DFT results

formula  symmetry  system  method  E_surf [J/m^2]
SnSe2  R-3m  (10-17) surface, ending in Se over Sn  r²SCAN+rVV10  0.34
CaSiTeO6  P312  (0001) surface, outermost layer half a layer of Ca, subsurface 3 O  r2SCAN meta-GGA  1.15
Ruddlesden–Popper NaPrTiO4  -  (100) surface, outermost layer NaPrTiO4, subsurface NaPrTiO4  r2SCAN meta-GGA  1.04
LaAg(SeO4)2  P-1  (01-1) surface, outermost layer O, subsurface half a layer of O, LaSe and O  r2SCAN meta-GGA  0.42
ZnSnP2 (zinc tin phosphide)  P-4m2  (110) surface, outermost layer half a layer of P, subsurface ZnSn  r2SCAN meta-GGA  0.88
Ca6TaO8  Fm-3m  (111) surface, outermost layer half a layer of Ca, subsurface O  r2SCAN meta-GGA  0.71
MgInAlF6  P312  (11-20) surface, ending in F over F and F  r2SCAN meta-GGA  0.47
Nb2CS2  R-3m  (0001) surface, ending in S over Nb  r²SCAN+rVV10  0.21
Al2BiAs  I-42d  (001) surface, outermost layer half a layer of Al, subsurface BiAs  r²SCAN+rVV10  0.92
HfNi4P2  P4_2/mnm  (100) surface, outermost layer half a layer of Hf, subsurface Ni  r2SCAN meta-GGA  2.32
V3B4  Immm  (011) surface, outermost layer half a layer of V, subsurface V and B  r2SCAN meta-GGA  4.29
CrB-type strontium monogermanide  -  (010) surface, outermost layer Sr, subsurface Ge  r2SCAN meta-GGA  0.43
Sr2PtIn2  C2/m  (20-1) surface, outermost layer Sr, subsurface Sr and In  r2SCAN meta-GGA  0.46
HfSe2S  P2_1/m  (10-1) surface, outermost layer S, subsurface 2 Se  r²SCAN+rVV10  0.31
Fe3O4 (iron(II,III) oxide)  Imma  (011) surface, outermost layer half a layer of Fe, subsurface Fe and 4 O  r2SCAN meta-GGA  1.37
Ge3F8  P2_1/c  (010) surface, outermost layer 2 F, subsurface GeF  r²SCAN+rVV10  0.44